First-principles data

La4As3Se in P2/c, neutral As-on-Se antisite, 32-atom cell by GGA-PBEsol -> density of states within about 0.4 eV of the Fermi level 0.252 states/eV per atom